Simulation summary

compound  symmetry  case  method  remark  result  lab value
TaCo  Pm-3m  -  DFT-r2SCAN  not the ground state  lattice constant a 3.072 Å; density 13.74 g/cm³; mean distance to the nearest neighbour 2.661 Å  -
ordered In0.5Al0.5As  No. 156  -2% biaxial strain in the (11-20) plane  DFT-HSE06  -  lattice constant a 4.105 Å; lattice constant c 6.702 Å; density 4.868 g/cm³; mean distance to the nearest neighbour 2.476 Å; shortest distance from As to its first shell of neighbours 2.428 Å; longest distance from As to its first shell of neighbours 2.610 Å  -
Ga2ZnS2TeSe  No. 1  +1.6% uniaxial strain along [001]  DFT-HSE06  -  lattice constant a 5.558 Å; lattice constant b 5.579 Å; lattice constant c 6.696 Å; density 4.590 g/cm³; mean distance to the nearest neighbour 2.378 Å; longest distance from Ga to its first shell of neighbours 2.602 Å  -
Ga3InN3Sb  No. 8  +2.4% biaxial strain in the (001) plane  DFT-r2SCAN  -  lattice constant a 15.45 Å; lattice constant b 3.491 Å; lattice constant c 6.233 Å; density 5.309 g/cm³; mean distance to the nearest neighbour 2.028 Å; shortest distance from In to its first shell of neighbours 2.163 Å  -
Sr3Ge2O7  No. 139  -1.5% uniaxial strain along [110]  DFT-r2SCAN  -  lattice constant a 3.802 Å; lattice constant c 20.09 Å; density 5.950 g/cm³; mean distance to the nearest neighbour 2.069 Å; shortest distance from O to its first shell of neighbours 1.901 Å; longest distance from O to its first shell of neighbours 1.927 Å  -
Y5O7  C2/m  +3% uniaxial strain along [010]  DFT-r2SCAN  -  lattice constant a 10.92 Å; lattice constant b 3.353 Å; lattice constant c 9.463 Å; density 5.549 g/cm³; mean distance to the nearest neighbour 2.274 Å; shortest distance from Y to its first shell of neighbours 2.211 Å  -
intermetallic SrCd6ZnAg3  No. 38  at 4 GPa  DFT-r2SCAN  -  lattice constant a 4.485 Å; lattice constant b 7.793 Å; lattice constant c 13.10 Å; density 8.348 g/cm³; mean distance to the nearest neighbour 2.765 Å; shortest distance from Cd to its first shell of neighbours 2.672 Å  -
Mo3HfC2N2  No. 12  -  DFT-r2SCAN  -  lattice constant a 12.45 Å; lattice constant b 2.975 Å; lattice constant c 5.111 Å; density 9.972 g/cm³; mean distance to the nearest neighbour 2.186 Å; β of the conventional cell 114.2 °  -
coesite (SiO2)  -  +0.8% biaxial strain in the (010) plane  DFT-HSE06  -  lattice constant a 7.250 Å; lattice constant b 12.37 Å; lattice constant c 7.236 Å; density 2.837 g/cm³; mean distance to the nearest neighbour 1.613 Å; shortest distance from Si to its first shell of neighbours 1.605 Å  SiO2 (coesite, C2/c): a = 7.143, c = 12.36 Å (296 K, monoclinic setting with gamma = 120 deg, X-ray diffraction, on the paper's own axes); unstrained SiO2 (α tridymite, C2/c): density = 2270 kg/m³
KLi2LaI6  R3  -  DFT-HSE06  -  lattice constant a 7.975 Å; lattice constant c 21.57 Å; density 3.997 g/cm³; mean distance to the nearest neighbour 3.053 Å  -
intermetallic Ag2CuAl4  No. 160  -1% biaxial strain in the (0001) plane  DFT-r2SCAN  -  lattice constant a 2.861 Å; lattice constant c 45.44 Å; density 5.987 g/cm³; mean distance to the nearest neighbour 2.686 Å; shortest distance from Ag to its first shell of neighbours 2.775 Å; longest distance from Ag to its first shell of neighbours 2.861 Å  -
ordered Cs0.25Rb0.25K0.5SrBi  No. 107  +0.8% biaxial strain in the (001) plane  DFT-r2SCAN  -  lattice constant a 8.181 Å; lattice constant c 17.30 Å; density 4.252 g/cm³; mean distance to the nearest neighbour 3.473 Å; shortest distance from K to its first shell of neighbours 3.628 Å; longest distance from K to its first shell of neighbours 3.628 Å  -